DFT results

- SiO2/4H-SiC structure (polar faces) after nitridation, Si atom (bonded to 3 O at 1.61 to 1.63 Å and 1 Si at 2.36 Å; 1.4 Å from the defect's centre; 3.5 Å into the amorphous SiO2 from the interface at the C face (000-1) of 4H-SiC) at an O vacancy (charge 0; 3.4 Å into the amorphous SiO2 from the interface at the C face (000-1) of 4H-SiC) in a stack: HSE06 ΔSCF (remark: atoms' shifts narrowly missed their lab check; one small model of the interface; the frozen core made Si's shifts 12% too large in test molecules; includes this model's interface dipole) Si 2p core-level shift (CLS) referenced to the average binding energy inside the 4H-SiC with the defect absent 1.72 eV